r2SCAN+rVV10 predicts that a (001) slab of tetragonal BaLi2As (space group P4/nmm, tetragonal) has a specific surface energy of 0.43 J/m2.